First-principles data

Task: estimate the HSE result for a (0001)-oriented MgCu2Zn4 surface [#166] (film thickness 18.5 Å).
Answer: density of states within about 0.2 eV of the Fermi level 0.229 states/eV per atom

Q: What does vdW-DF2 give for Bi5SbS2Te7 [#8] (remark: doubtful: it includes the strain energy of another functional's geometry)?
A: The energy of formation is -0.14 eV/atom.

Task: estimate the r²SCAN result for RuRh2NiAl4 [#99].
Answer: density of states within about 0.2 eV of the Fermi level 0.247 states/eV per atom

Q: What does r²SCAN+rVV10 give for a neutral Mo-on-Co antisite in TaMoRh3Co3 [#187] (relative to the pure elements, supercell of 24 atoms)?
A: The defect formation energy is 0.65 eV.

Task: estimate the revM06 result for RbBeF3 [P212121].
Answer: computed widest gap near the Fermi level 10.79 eV and computed gap between filled and empty levels 10.79 eV

Q: What does LDA give for a (1 0 0)-oriented RhNi surface [#141] (film thickness 3.6 Å) (remark: doubtful: it includes the strain energy of another functional's geometry)?
A: The surface energy is 2.88 J/m2.

Q: What does r²SCAN give for a Pt-for-Pd substitution in SrPd2GeP [#107] (sublattice concentration 1/10)?
A: The lattice constant a is 4.330 Å, the lattice constant c is 9.997 Å, the mean distance from the doped site to its 4 nearest neighbours is 2.483 Å and the change in volume per atom is 0.174 %.

Q: What does GGA-PBEsol give for a neutral Be-on-Zn antisite (site 1 of 6) in BePbZn6S8 [Cm] (32-atom cell, from the pure elements)?
A: The defect formation energy is -0.12 eV.